DFT-LDA gives B4N3P in Imm2 an electron effective mass m* of 0.61 mₑ.